DFT results

Compound	Symmetry	Functional	Result
Na2HgMnBr6	R3	r2SCAN+U+rVV10	distance to the next valence band of its spin 0.18 eV
MoSrN3	P1	DFT (r2SCAN)	nearest neighbours (N–N) 1.41 Å; nearest neighbours (Mo–N) 1.76 Å; nearest neighbours (Sr–N) 2.58 Å
(NH4)2C4N12	C2/m	r2SCAN+rVV10	volume 9.6 Å³ per atom
AlCo2Ge	P4/mmm	DFT (r2SCAN)	energy of formation -0.26 eV per atom
Pt6LaB2	P6/mmm	DFT (r2SCAN)	interband ε2 (0.5 eV) 35; interband ε2 (0.75 eV) 24; interband ε2 (1 eV) 16; interband ε2 (1.25 eV) 13; interband ε2 (1.5 eV) 17; interband ε2 (2 eV) 17
AgRh2Mg3	P4/mmm	DFT (r2SCAN)	states at the Fermi level 0.30 per eV per atom
Ir2La3Ge4	C2/m	DFT (r2SCAN)	resistivity times mean free path along worst axis 42.3 ×10⁻¹⁶ Ω m²
ordered Zr0.25Ti0.75Se2	R-3m	r2SCAN+rVV10	nearest neighbours (Ti–Se) 2.56 Å; nearest neighbours (Zr–Se) 2.66 Å
Ir3ZrSc2	Cmmm	DFT (r2SCAN)	nearest neighbours (Sc–Ir) 2.80 Å; nearest neighbours (Zr–Ir) 2.80 Å
RhAg2TlF6	R-3	DFT (r2SCAN)	calculated least direct gap with spin-orbit coupling 2.08 eV
Mn2Au6Zn	P42/mnm	DFT (r2SCAN)	net moment 0.98 μB per atom
Ga2Zn2LaCa2	R-3m	DFT (r2SCAN)	electrons per atom (filled shells, La 5d) 2.4; band centre from the Fermi level (filled shells, La 5d) -2.02 eV; electrons per atom (filled shells, La 4f) 0.1; band centre from the Fermi level (filled shells, La 4f) -1.36 eV; electrons per atom (filled shells, Zn 3d) 9.9; band centre from the Fermi level (filled shells, Zn 3d) -7.40 eV
ZnGaAlTeSe3	P1	r2SCAN+rVV10	energy above hull 29 meV/atom; cohesive energy 3.49 eV/atom; density 4.92 g/cm³; formation energy with spin-orbit coupling -0.757 eV/atom
MnMg30BiO32	P4/mmm	r2SCAN+U	electrons per atom (filled shells, O 2p) 5.5; band centre from the valence band top (filled shells, O 2p) -6.81 eV
C14H6N2O4	P-1	r2SCAN+rVV10	electron mass (at 4° from [110]) 0.95 m_e; electron mass (at 7° from [1−10]) 1.5 m_e; electron mass (at 2° from the normal to the ab plane) 15 m_e
DyRhIn5	P4/mmm	DFT (r2SCAN)	electrons per atom (filled shells, In 5p) 2.0; band centre from the Fermi level (filled shells, In 5p) -3.41 eV
MnRh2Pt	P4/mmm	DFT (r2SCAN)	interband ε2 (0.5 eV) 186; interband ε2 (0.75 eV) 102; interband ε2 (1 eV) 69; interband ε2 (1.25 eV) 48; interband ε2 (1.5 eV) 37; interband ε2 (2 eV) 26
C12H13BrO3	P21	r2SCAN+rVV10	elastic constant (C46) 3.5 GPa
Hf4CuAg	P4/mmm	DFT (r2SCAN)	permittivity at 633 nm (ε1) 2.7; permittivity at 633 nm (ε2) 19
Mg2PSe	Cmmm	hybrid DFT (HSE06)	calculated least direct gap 1.96 eV; calculated band gap with spin-orbit coupling 1.93 eV
Na2Cd(SeO4)2·2H2O	P21/c	r2SCAN shifted to the HSE06 gap	refractive index at long wavelengths 1.65; electronic permittivity 2.72; refractive index at 589 nm 1.67; birefringence at long wavelengths 0.027; birefringence at 589 nm 0.027; Abbe number 52
MgZn2Se3	Cc	DFT (r2SCAN)	electron mass (at 13° from the normal to the ab plane) 0.16 m_e; electron mass (at 13° from a) 0.17 m_e; electron mass (along b) 0.17 m_e
Sn2Ga3FeSc3	P-62m	DFT (r2SCAN)	largest spin moment within a sphere 1.45 μB
KGa(CO3)2	R-3	DFT (r2SCAN)	quadrupole coupling size (O) 8.13 MHz; highest NQR line (O) 2.16 MHz
Pt4Pd3Mg2	C2/m	DFT (r2SCAN)	reflectance (450 nm) 61 %; reflectance (550 nm) 64 %; reflectance (633 nm) 66 %; reflectance (650 nm) 66 %
NpKTe2	R-3m	r2SCAN+rVV10 shifted to the HSE06 gap	refractive index at 589 nm (across c) 3.40; refractive index at 589 nm (along c) 2.52
AuCr2V3	P4/mmm	DFT (r2SCAN)	net moment 0.27 μB per atom
Cu3BiO6	Cmmm	DFT (r2SCAN)	bulk modulus 164 GPa
AcN2O6Br	C2/c	DFT (r2SCAN)	electron mass (along b) 8.2 m_e; electron mass (at 10° from [10−1]) 16 m_e; electron mass (at 9° from [101]) 32 m_e
YCeSeS	R3m	DFT (r2SCAN)	interband ε2 (0.5 eV) 67; interband ε2 (0.75 eV) 44; interband ε2 (1 eV) 30; interband ε2 (1.25 eV) 15; interband ε2 (1.5 eV) 9.9; interband ε2 (2 eV) 5.2
ZnAgCuSc	F-43m	DFT (r2SCAN)	energy of formation -0.20 eV per atom
HfVN	P4/nmm	DFT (r2SCAN)	bulk modulus 247 GPa